With r²SCAN, we obtain for a Ga atom (bonded to 5 O at 1.82 to 2.28 Å) in InGaZnO$_{4}$ (amorphous) (quenched sample no. 2, free of defects) (remark: such values missed their lab check; a learned potential made the glass) a quadrupole coupling C_Q of ⁷¹Ga of 23.1 MHz and a field-gradient asymmetry η of 0.71.